Calculated properties

Within r2SCAN on r2SCAN+rVV10 geometries, a free-standing wurtzite (P6_3mc) AlN(0001) slab with 7 cation layers (2×2 slab, 3 OH⁻ on the positive face and 3 H⁺ on the negative face, 1 Sc on the Al sublattice per 33 Å² cell, in the outermost cation layer next to the H⁺-covered face) (remark: not checked against measurements; sensitive to the arrangement of H) is found to have a vacuum-level offset of the doped film minus that of the undoped film (positively polarized surface relative to negatively polarized surface) of -0.11 eV. Within r2SCAN on r2SCAN+rVV10 geometries, a freestanding ZrO2 membrane with (111) faces and 6 cation layers, derived from the polar oIII polymorph (Pca2_1) (polar axis c, with 1 × (OH⁻ added on the positive face and H⁺ added on the negative face), doped with 1 Si for Zr per 46 Å² cell, dopants in the outermost cation layer at the polarization's negative face) (remark: not checked against measurements; includes a lasting rearrangement of the host; sensitive to the arrangement of H) is found to have a vacuum-level offset of the doped film minus that of the undoped film (positively polarized surface relative to negatively polarized surface) of -0.80 eV. a freestanding ZrO2 membrane with (001) faces and 6 cation layers, derived from the polar oIII polymorph (Pca2_1) (polar c axis, 1×2 cell, 2 OH⁻ on the P+ face, 2 H⁺ on the P− face and 1 Hf_Zr per 53 Å², Hf in the P− surface cation layer) was studied in LDA on r2SCAN+rVV10 geometries (remark: not checked against measurements; sensitive to the arrangement of H), where its vacuum-level offset of the doped film minus that of the undoped film (positively polarized surface relative to negatively polarized surface) equals -0.01 eV. Within LDA on r2SCAN+rVV10 geometries, a free-standing (001) film of 6 cation layers cut from polar orthorhombic (Pca21) Hf0.5Zr0.5O2 (polar axis c, Hf and Zr in alternate planes, 1×2 cell, with 2 × (OH⁻ added on the positive face and H⁺ added on the negative face), doped with 1 La for Hf and 1 F for O per 53 Å² cell, dopants in the outermost cation layer at the polarization's negative face) (remark: not checked against measurements; sensitive to the arrangement of H) is found to have a vacuum-level offset of the doped film minus that of the undoped film (positively polarized surface relative to negatively polarized surface) of -0.01 eV. a freestanding ZrO2 membrane with (111) faces and 6 cation layers, derived from the polar oIII polymorph (Pca2_1) (P along c, +P face capped with 1 OH⁻ and −P face with 1 H⁺, 1 Sr substituting Zr plus 1 O vacancy per 46 Å² cell, dopants in the top cation layer of the −P face) was studied in PBEsol on r2SCAN+rVV10 geometries (remark: not checked against measurements; includes a lasting rearrangement of the host; sensitive to the arrangement of H), where its vacuum-level offset of the doped film minus that of the undoped film (positively polarized surface relative to negatively polarized surface) equals 0.73 eV. a freestanding ZrO2 membrane with (001) faces and 6 cation layers, derived from the polar oIII polymorph (Pca2_1) (polar c axis, 1×2 cell, 2 OH⁻ on the P+ face, 2 H⁺ on the P− face and 1 Ce_Zr per 53 Å², Ce in the P− surface cation layer) was studied in PBEsol on r2SCAN+rVV10 geometries (remark: not checked against measurements; sensitive to the arrangement of H), where its vacuum-level offset of the doped film minus that of the undoped film (positively polarized surface relative to negatively polarized surface) equals -0.56 eV. a freestanding ZrO2 membrane with (001) faces and 6 cation layers, derived from the polar oIII polymorph (Pca2_1) (polar axis c, 1×2 cell, with 2 × (OH⁻ added on the positive face and H⁺ added on the negative face), doped with 1 Y for Zr and 1 interstitial H per 53 Å² cell, dopants in the middle layers) was studied in r2SCAN+rVV10 (remark: not checked against measurements; sensitive to the arrangement of H; its sign can depend on which middle layer the dopants took), where its vacuum-level offset of the doped film minus that of the undoped film (positively polarized surface relative to negatively polarized surface) equals -0.08 eV.